Calculated properties

HSE06 hybrid DFT run on cubic AlAs, Sb_{Al}, q = +2 (remark: from a small supercell, whose images affect the defect strongly) finished: diagonal element of the isotropic on-site force-constant matrix of Sb = 12.3 eV/Å²
rev-vdW-DF2 run on CH2 on the Co/Si-terminated (100) surface of CoSi finished: smallest bond length between C of the adsorbate and Si of the surface = 1.86 Å, smallest bond length between C of the adsorbate and Co of the surface = 1.99 Å, r(C–H) within the adsorbate = 1.10 Å
r2SCAN ΔSCF on r2SCAN+rVV10 geometries run on clean Co(0001), surface Co atom (bonded to H and 9 Co; level with the adsorbate-free surface's top heavy atom; one of 2 alike) beside reacted B2H6 (split into B2H5 (on Co) and H (on Co)), adsorbate coverage of 1.19 per nm² (remark: its lab check passed, but had no case like this; other products may be lower; about the mean of a spin-split line) finished: Co 2p3/2 chemical shift referenced to the substrate's own Co 2p3/2 line = -0.04 eV, initial-state component of the Co 2p3/2 binding energy shift with respect to the substrate line = -0.06 eV, core-hole screening contribution to the Co 2p3/2 BE shift relative to the substrate signal = 0.02 eV
r2SCAN meta-GGA run on a-In–Ga–Zn–O with cation ratio In:Ga:Zn = 4:2:3, O atom (bonded to 4 In at 2.17 to 2.24 Å), defect-free, melt-quenched sample 2 (remark: such values missed their lab check; a learned potential made the glass) finished: ¹⁷O C_Q = -2.09 MHz, EFG asymmetry parameter η = 0.60
rev-vdW-DF2 run on solid phase of Sn(NO3)4, molecular solid, P21/c, 4 f.u. per primitive cell finished: crystal density = 2.655 g/cm³, unique-axis cell parameter = 13.799 Å, lowest zone-center optical phonon frequency = 20 cm^-1
DD-RSH-CAM run on GaInO4Zn (No. 160), Be_{Ga} (remark: this method missed its lab check) finished: lowest charge state that is stable = -1 e
r2SCAN meta-GGA run on C40 TaSi2(0001)/O/C40 TaSi2(0001) junction with 6.7 O atoms/nm², stack given from the bottom upwards, close-packed rows aligned (remark: this method missed its lab check; an idealized interface; the parted faces rebuild; a lower structure may exist) finished: work of separation at the weakest cut = 1.99 J m⁻²
r2SCAN+rVV10 run on methylated amorphous SiO2 with 2.8 × 10¹⁴ Si-CH3/cm² and 1.4 × 10¹⁴ OH/cm² (SiOCH model), reaction Ru(tmm)(CO)3 → Ru(tmm)(CO)2* + CO (Ru(tmm)(CO)3 = tricarbonyl(trimethylenemethane)ruthenium), surface cell area 1.45 nm² (remark: one patch of a glass that a learned potential made; the slab may have a lower form) finished: length of the new Ru-O bond in the product = 2.31 Å
r2SCAN+rVV10 run on hydroxylated monoclinic HfO2(-111) slab carrying 2.3 bridging and 2.3 terminal OH groups per square nanometer, gain peak (mostly the O-H stretch of hydrogen-bonded OH bonded to two Hf) in the infrared difference spectrum (after less before, reacting groups only, field normal to the surface, 20 cm-1 line width) of the step O-H* + HfBr4 → O-HfBr3* + HBr, 1.3 nm² surface cell (remark: such values missed their lab check in r2SCAN+rVV10; the product may have lower forms) finished: vibrational frequency in the harmonic approximation = 3058 cm^-1
optB88-vdW//rev-vdW-DF2 run on NHNH adsorbed on Ir(111) (remark: the same calculation in rev-vdW-DF2 missed its lab check on binding energies) finished: Gibbs adsorption energy within the harmonic approximation at 200 °C and 10 Pa = -0.75 eV, Gibbs adsorption energy within the harmonic approximation at 300 °C and 10 Pa = -0.49 eV, Gibbs adsorption energy within the harmonic approximation at 400 °C and 10 Pa = -0.23 eV
ωB97M-V/SMD//B3LYP-D4 with no outer waters run on aqueous [MoO3(C9H6NO)(OH)]²⁻, distorted octahedral, singlet, ligand bound by 1 phenolic O and 1 ring N; ligand, in any protonation state: 8-hydroxyquinolinate finished: q_IAO(Mo) = 1.79 e, intrinsic atomic orbital charge on the 8-hydroxyquinolinate ligand = -0.60 e, ⟨q_IAO(O_oxo)⟩ = -0.84 e, IAO charge on the hydroxide ligand = -0.66 e, highest IAO charge on any H atom = 0.363 e
PBE0-D3(BJ)//ωB97X-D3(BJ) run on gaseous ZrI2, name: zirconium diiodide (remark: not checked against measurements) finished: adiabatic ionization potential = 6.98 eV
PBEsol on r2SCAN geometries run on AlNi (No. 221), rhodium diffusion via vacancies, occupying the Ni lattice site, associated with a missing Ni atom (remark: not checked against measurements; activation energies built on it missed their lab check) finished: migration energy for three-dimensional diffusion = 3.08 eV, highest saddle-point energy for solute jumps, relative to the most stable solute–vacancy pair = 3.08 eV
RPBE//rev-vdW-DF2 run on H2 adsorbed on Ru(0001) precovered with 1.3 cymene per nm², 1.59 nm² cell, cymene: p-cymene (remark: the same calculation in rev-vdW-DF2 missed its lab check on clean surfaces; an adsorbed state may be short-lived; it may split as it lands; the clean surface's cell may differ in width) finished: change in adsorption energy relative to the clean surface (positive = weaker binding) = 0.13 eV
LDA on r2SCAN geometries run on AsB (No. 216), 1/2[1-10](111) slip, shuffle-set slip, εzz = −3% (z along the slip-plane normal), with the work term for the corresponding constant stress (remark: not checked against measurements) finished: unstable stacking energy, atoms relaxed laterally as well as along the fault normal = 2949 mJ/m²
r2SCAN + T-matrix and Boltzmann transport run on 4H-SiC (P63mc), B on C's site, 4H polytype, quasi-cubic (k) C site, charge -1, no free-carrier scattering, 1e20 defects/cm³, averaged over directions (remark: this method missed its lab check on dopants that give free carriers; the change in the bonds probably reaches beyond the atoms calculated) finished: κL (300 K, defect mass perturbation only) = 428 W m⁻¹ K⁻¹